Calculated properties

At the SevenNet-0 (machine-learned potential) level, Al2B3N5 (space group R3m) (-1.5% uniaxial strain along [0001]) shows an energy relative to the unstrained cell of 3.477 meV/atom and a uniaxial stress, positive in tension of -9.607 GPa.
At the DFT-PBEsol level, TiSn$_3$S$_8$ (space group R$\bar{3}$m, no. 166) (biaxially strained by +2.25% in the (0001) plane, cell otherwise fixed) shows an energy relative to the unstrained cell of 6.132 meV/atom and a mean in-plane stress, positive in tension of 1.991 GPa.
According to PET-OMat-S (machine-learned potential), YHfCo$_{11}$ (space group Imm2, no. 44) ([001], [010] shear strain component = +2.25%) has an energy relative to the unstrained cell of 0.897 meV/atom and a shear stress of 0.982 GPa.
According to SevenNet-l3i5 (machine-learned potential), Hf$_4$SO$_7$ (space group P1, no. 1) (uniaxially strained by +2% along [010], zero transverse strain) has an energy relative to the unstrained cell of 3.740 meV/atom and a uniaxial stress, positive in tension of 4.823 GPa.
According to DFT (LDA), Os$_2$P$_2$NCl (space group Pc, no. 7) (-2.25% [010] uniaxial strain) has an energy relative to the unstrained cell of 9.194 meV/atom and a uniaxial stress, positive in tension of -9.678 GPa.
At the PET-OMat-S (machine-learned potential) level, Hf$_4$CN$_3$ (space group Cmmm, no. 65) (+1.5% [010] uniaxial strain) shows an energy relative to the unstrained cell of 3.504 meV/atom and a uniaxial stress, positive in tension of 6.180 GPa.
According to PET-OMat-S (machine-learned potential), Mg$_2$Zn$_3$S$_4$Se (space group R3m, no. 160) (uniaxially strained by +4.5% along [11$\bar{2}$0], zero transverse strain) has an energy relative to the unstrained cell of 12.14 meV/atom and a uniaxial stress, positive in tension of 3.764 GPa.
At the DFT-PBE level, SnSi5 (space group P3m1) (+0.5% biaxial strain in the (0001) plane) shows an energy relative to the unstrained cell of 0.617 meV/atom and a mean in-plane stress, positive in tension of 0.856 GPa.
At the PET-OMat-S (machine-learned potential) level, a nanosheet of GeSb$_2$STe$_3$ (uniaxial ΔL/L$_0$ = -3% along the in-plane direction orthogonal to a shortest lattice vector) shows an energy relative to the unstrained cell of 2.870 meV/atom and a uniaxial stress, positive in tension of -1.405 N/m.
At the RPBE level, Ga$_4$P$_3$Sb (space group Amm2, no. 38) (+0.5% [100] uniaxial strain) shows an energy relative to the unstrained cell of 0.197 meV/atom and a uniaxial stress, positive in tension of 0.504 GPa.
At the DFT-PBEsol level, InGaAlP$_3$ (space group P3m1, no. 156) (biaxially strained by +2% in the (0001) plane, cell otherwise fixed) shows an energy relative to the unstrained cell of 9.856 meV/atom and a mean in-plane stress, positive in tension of 3.449 GPa.
According to DFT (LDA), PbSnSSe (space group R3m) (-0.8% biaxial strain in the (0001) plane) has an energy relative to the unstrained cell of 0.880 meV/atom and a mean in-plane stress, positive in tension of -0.693 GPa.
At the rSCAN level, 4H-germanium (biaxially strained by -4.5% in the (0001) plane, cell otherwise fixed) shows an energy relative to the unstrained cell of 63.32 meV/atom and a mean in-plane stress, positive in tension of -10.86 GPa.
At the DFT-PBE level, ordered In₀.₅Ga₀.₅AlO₃ (space group Cm) (under biaxial strain of -1.5% in the (100) plane) shows an energy relative to the unstrained cell of 4.273 meV/atom and a mean in-plane stress, positive in tension of -3.977 GPa.
According to MACE-MPA-0 (machine-learned potential), MnFe$_2$Pt$_3$Ni$_6$ (space group Pmm2, no. 25) (biaxially strained by +3.6% in the (100) plane) has an energy relative to the unstrained cell of 23.34 meV/atom and a mean in-plane stress, positive in tension of 7.559 GPa.
According to GFN1-xTB (tight binding), HfTi5N6 (space group P2/m) (-3.6% biaxial strain in the (001) plane) has an energy relative to the unstrained cell of 32.08 meV/atom and a mean in-plane stress, positive in tension of -16.89 GPa.
According to GFN1-xTB (tight binding), ZrTi$_3$N$_4$ (space group Cmmm, no. 65) (+3% [100] uniaxial strain) has an energy relative to the unstrained cell of 7.099 meV/atom and a uniaxial stress, positive in tension of 7.707 GPa.
At the DFT-PBE level, SrC$_2$N$_2$S$_2$ (space group C2/c, no. 15) (-0.8% [010] uniaxial strain) shows an energy relative to the unstrained cell of 0.094 meV/atom and a uniaxial stress, positive in tension of -0.182 GPa.
According to PET-OMAD-S (machine-learned potential), MgZn$_3$O$_4$ (space group P3m1, no. 156) (uniaxially strained by +4.5% along [0001], zero transverse strain) has an energy relative to the unstrained cell of 14.63 meV/atom and a uniaxial stress, positive in tension of 8.657 GPa.
According to rigid-ion Morse (force field), GeZrO4 (space group Cmmm) (-1% uniaxial strain along [010]) has an energy relative to the unstrained cell of 2.035 meV/atom and a uniaxial stress, positive in tension of -5.967 GPa.
According to DFT-r2SCAN, AgCuS (space group Cmcm) (-3.6% biaxial strain in the (010) plane) has an energy relative to the unstrained cell of 12.61 meV/atom and a mean in-plane stress, positive in tension of -3.095 GPa.
At the SevenNet-0 (machine-learned potential) level, RuNi$_3$Ge$_4$ (space group Pm, no. 6) (+2.4% [001] uniaxial strain) (remark: doubtful: it relaxed to a cell whose proportions differ from the given one's by over 8%) shows an energy relative to the unstrained cell of 0.813 meV/atom and a uniaxial stress, positive in tension of 0.848 GPa.
According to rigid-ion Morse (force field), rutile tin dioxide (space group P4$_2$/mnm, no. 136) (biaxially strained by +1.5% in the (001) plane) has an energy relative to the unstrained cell of 6.686 meV/atom and a mean in-plane stress, positive in tension of 5.821 GPa.
At the EAM (force field) level, A15 Ti$_3$Au (biaxially strained by -0.8% in the (001) plane) shows an energy relative to the unstrained cell of 1.627 meV/atom and a mean in-plane stress, positive in tension of -1.799 GPa.